Calculated properties

| crystal | symmetry | system | theory | electron work function [eV] |
|---|---|---|---|---|
| C14 HfAl2(11-20) surface | - | - | r2SCAN meta-GGA | 4.32 |
| PaMnRu2 intermetallic | R-3m | (10-14) surface | r2SCAN meta-GGA | 3.92 |
| TiNbCoNiSi2(130) surface | Pmc21 | ISPIN = 1 | r2SCAN meta-GGA | 4.38 |
| Zr2CSb2(0001) surface | P-3m1 | - | r2SCAN meta-GGA | 4.83 |